| formula | case | theory | remark | result |
|---|---|---|---|---|
| a-SiO<sub>2</sub> (4.1 OH/nm²) | band of the N-C stretch of CH2 bonded to C and N (mixed with the N-C stretch of CH3 bonded to N; skeletal bend at Hf bonded to two N and two O; 2 modes per cell) at the reacting site after the step O-H* + O-Hf(NEtMe)3* → (O)2Hf(NEtMe)2* + HNEtMe (earlier: Hf(NEtMe)4 binds at O-H and loses NEtMe as HNEtMe), 1.5 nm² cell | rev-vdW-DF2 | such values missed their lab check in r2SCAN+rVV10; one small patch, and a learned potential made the glass; the product may have lower forms | intensity-weighted centroid of the harmonic frequencies 1140 cm⁻¹ |
| Si | Te<sub>Si</sub>–O<sub>i</sub> pair, charge 0, Cs symmetry, local vibrational mode: the highest of 2, an asymmetric Si-O-Si stretch | DFT (r2SCAN) | a nearby empty level may soften the modes too much | harmonic vibrational frequency 1127 cm⁻¹; harmonic frequency calculated in the 64-atom host supercell with one k-point 1114 cm⁻¹; ¹⁸O-labelled mode wavenumber in the harmonic approximation (label replacing the ¹⁶O of the defect) 1075 cm⁻¹ |